DFT results

## β-silicon nitride, Mg dopant on a Si site, charge -1, Cs symmetry
HSE06 at r²SCAN's lattice results
average distance between the defect Mg atom and 3 neighboring N atoms: 1.926 angstrom